When the surface reaction CH3CH2CHC_ads → CH3CHCHC_ads + H_ads on single-crystal Mo(110) is calculated with harmonic transition-state theory on optB88-vdW//rev-vdW-DF2 (remark: the same calculation in rev-vdW-DF2 missed its lab check on barriers), the 200 °C forward rate constant, log10(k/s⁻¹) is 10.1, the 300 °C forward rate constant, log10(k/s⁻¹) is 10.6, the 400 °C forward rate constant, log10(k/s⁻¹) is 11.0 and the lg(k_rev/s⁻¹) at 300 °C, site-normalised, unit coverages is 6.1.

When SiBrN(CH3)2* → N(CH3)2* + SiBr* on Si-terminated NbSi2(10-12) is calculated with harmonic transition-state theory on r²SCAN+rVV10//rev-vdW-DF2 (remark: the same calculation in rev-vdW-DF2 missed its lab check on barriers), the 200 °C forward rate constant, log10(k/s⁻¹) is 9.3, the 300 °C forward rate constant, log10(k/s⁻¹) is 10.0, the 400 °C forward rate constant, log10(k/s⁻¹) is 10.5 and the lg(k_rev/s⁻¹) at 300 °C, site-normalised, unit coverages is 6.4.

We ran harmonic transition-state theory on optB88-vdW//rev-vdW-DF2 on the reaction cyclo[CCHCCHCH]* → CHCCHCHC* on N-terminated ε-TaN(10-11) (remark: the same calculation in rev-vdW-DF2 missed its lab check on barriers) and found that its 200 °C forward rate constant, log10(k/s⁻¹) is 2.4, its 300 °C forward rate constant, log10(k/s⁻¹) is 4.4, its 400 °C forward rate constant, log10(k/s⁻¹) is 5.8 and its base-10 logarithm of the reverse reaction rate constant in s⁻¹ at 300 °C is 0.7.

When the reaction Ni(iPr-amd)* + H* → Ni* + HiPr-amd* on Si-terminated NiSi2(111) (HiPr-amd: N,N'-diisopropylacetamidine, iPr-amd: N,N'-diisopropylacetamidinate) is calculated with harmonic transition-state theory on optB88-vdW//rev-vdW-DF2 (remark: the same calculation in rev-vdW-DF2 missed its lab check on barriers; a much lower path may exist), the log10 of the forward rate constant in s⁻¹ at 200 °C, per site at unit coverages is -4.1, the log10 of the forward rate constant in s⁻¹ at 300 °C, per site at unit coverages is -1.1, the log10 of the forward rate constant in s⁻¹ at 400 °C, per site at unit coverages is 1.0 and the lg(k_rev/s⁻¹) at 300 °C, site-normalised, unit coverages is 6.1.

We ran harmonic transition-state theory on r²SCAN+rVV10//rev-vdW-DF2 on the surface reaction SiHF3_ads → SiF3_ads + H_ads on single-crystal Ir(211) (remark: the same calculation in rev-vdW-DF2 missed its lab check on barriers; it probably has a faster way to split; DFT didn't follow the whole path) and found that its 200 °C forward rate constant, log10(k/s⁻¹) is 6.3, its 300 °C forward rate constant, log10(k/s⁻¹) is 7.3, its 400 °C forward rate constant, log10(k/s⁻¹) is 7.9, its lg(k_rev/s⁻¹) at 300 °C, site-normalised, unit coverages is -10.7 and its log10 γ at 300 °C, γ = reaction probability per gas-surface collision is -4.6.

We ran harmonic transition-state theory on optB88-vdW//rev-vdW-DF2 on MoO2(NH)Br2_ads → MoO2Br2_ads + NH_ads on Mo2N(001) (β phase, Mo/N surface termination) (remark: the same calculation in rev-vdW-DF2 missed its lab check on barriers) and found that its 200 °C forward rate constant, log10(k/s⁻¹) is -0.2, its 300 °C forward rate constant, log10(k/s⁻¹) is 2.2, its 400 °C forward rate constant, log10(k/s⁻¹) is 3.8 and its lg(k_rev/s⁻¹) at 300 °C, site-normalised, unit coverages is -8.9.

When the reaction C2H4* → CH2CH* + H* on Al-terminated RuAl(100) is calculated with harmonic transition-state theory on optB88-vdW//rev-vdW-DF2 (remark: the same calculation in rev-vdW-DF2 missed its lab check on barriers), the 200 °C forward rate constant, log10(k/s⁻¹) is 0.7, the 300 °C forward rate constant, log10(k/s⁻¹) is 2.8, the 400 °C forward rate constant, log10(k/s⁻¹) is 4.3, the lg(k_rev/s⁻¹) at 300 °C, site-normalised, unit coverages is 5.2 and the log10 γ at 300 °C, γ = reaction probability per gas-surface collision is -5.0.

When decomposition of adsorbed CH2CNC to adsorbed CH2C and adsorbed CN on the Co(0001) surface is calculated with harmonic transition-state theory on rev-vdW-DF2 (remark: this method missed its lab check on barriers), the 200 °C forward rate constant, log10(k/s⁻¹) is 10.4, the 300 °C forward rate constant, log10(k/s⁻¹) is 11.0, the 400 °C forward rate constant, log10(k/s⁻¹) is 11.4 and the lg(k_rev/s⁻¹) at 300 °C, site-normalised, unit coverages is 3.2.

We ran harmonic transition-state theory on optB88-vdW//rev-vdW-DF2 on the elementary step SiHCl3* → SiCl3* + H* on the Si-terminated (011) surface of PtSi (axes b < a < c) (remark: the same calculation in rev-vdW-DF2 missed its lab check on barriers) and found that its 200 °C forward rate constant, log10(k/s⁻¹) is 8.7, its 300 °C forward rate constant, log10(k/s⁻¹) is 9.2, its 400 °C forward rate constant, log10(k/s⁻¹) is 9.7, its lg(k_rev/s⁻¹) at 300 °C, site-normalised, unit coverages is -1.4 and its log10 γ at 300 °C, γ = reaction probability per gas-surface collision is -2.8.

We ran harmonic transition-state theory on rev-vdW-DF2 on MoF* + * → Mo* + F* on Si-terminated tetragonal MoSi2(112), with * a surface site (remark: this method missed its lab check on barriers) and found that its 200 °C forward rate constant, log10(k/s⁻¹) is 5.5, its 300 °C forward rate constant, log10(k/s⁻¹) is 6.7, its 400 °C forward rate constant, log10(k/s⁻¹) is 7.5 and its lg(k_rev/s⁻¹) at 300 °C, site-normalised, unit coverages is 7.8.

When decomposition of adsorbed Al(CH3)3Cl to adsorbed Al(CH3)2Cl and adsorbed CH3 on the Ru(0001) surface is calculated with harmonic transition-state theory on r²SCAN+rVV10//rev-vdW-DF2 (remark: the same calculation in rev-vdW-DF2 missed its lab check on barriers; a bond is so stretched that an adsorbate may be little more than its pieces; the path may not begin at the reactant's pose; only an estimate, as no saddle converged; further bonds break past the saddle), the 200 °C forward rate constant, log10(k/s⁻¹) is -1.9, the 300 °C forward rate constant, log10(k/s⁻¹) is 0.8 and the 400 °C forward rate constant, log10(k/s⁻¹) is 2.7.

We ran harmonic transition-state theory on optB88-vdW//rev-vdW-DF2 on dissociation of adsorbed CH3CH2CH2 into CH3CH2CH* and H* on Al-terminated Al3Ti(110) (remark: the same calculation in rev-vdW-DF2 missed its lab check on barriers) and found that its 200 °C forward rate constant, log10(k/s⁻¹) is 2.5, its 300 °C forward rate constant, log10(k/s⁻¹) is 4.3, its 400 °C forward rate constant, log10(k/s⁻¹) is 5.5 and its lg(k_rev/s⁻¹) at 300 °C, site-normalised, unit coverages is 5.7.

We ran harmonic transition-state theory on r²SCAN+rVV10//rev-vdW-DF2 on dissociation of adsorbed cyclo[CH(SiH3)CHCHCHCH] into adsorbed Cp and adsorbed SiH3 on Si-terminated C54-TiSi2(111) (remark: the same calculation in rev-vdW-DF2 missed its lab check on barriers) and found that its 200 °C forward rate constant, log10(k/s⁻¹) is 7.9, its 300 °C forward rate constant, log10(k/s⁻¹) is 8.7, its 400 °C forward rate constant, log10(k/s⁻¹) is 9.2 and its log10 γ at 300 °C, γ = reaction probability per gas-surface collision is -2.7.

When bond scission in adsorbed SiH2SiH2 to give 2 SiH2* on the Ni/Si-terminated surface of NiSi(111) is calculated with harmonic transition-state theory on optB88-vdW//rev-vdW-DF2 (remark: the same calculation in rev-vdW-DF2 missed its lab check on barriers), the 200 °C forward rate constant, log10(k/s⁻¹) is 10.2, the 300 °C forward rate constant, log10(k/s⁻¹) is 10.6, the 400 °C forward rate constant, log10(k/s⁻¹) is 10.9 and the lg(k_rev/s⁻¹) at 300 °C, site-normalised, unit coverages is 9.3.

We ran harmonic transition-state theory on RPBE//rev-vdW-DF2 on the reaction Rh(MeCp)(chd)* → Rh(chd)* + (MeCp)* on Rh(111) (chd: 1,3-cyclohexadiene) (remark: the path may rise further; only an estimate, as no saddle converged; the reactant is unbound in this method, so this means little) and found that its 200 °C forward rate constant, log10(k/s⁻¹) is 7.6, its 300 °C forward rate constant, log10(k/s⁻¹) is 8.4 and its 400 °C forward rate constant, log10(k/s⁻¹) is 8.9.

When the reaction AlBr3* → AlBr2* + Br* on Al/Sc-terminated Al3Sc(111) is calculated with harmonic transition-state theory on r²SCAN+rVV10//rev-vdW-DF2 (remark: the same calculation in rev-vdW-DF2 missed its lab check on barriers), the 200 °C forward rate constant, log10(k/s⁻¹) is 11.3, the 300 °C forward rate constant, log10(k/s⁻¹) is 11.6, the 400 °C forward rate constant, log10(k/s⁻¹) is 11.7, the lg(k_rev/s⁻¹) at 300 °C, site-normalised, unit coverages is 9.5 and the log10 γ at 300 °C, γ = reaction probability per gas-surface collision is 0.0.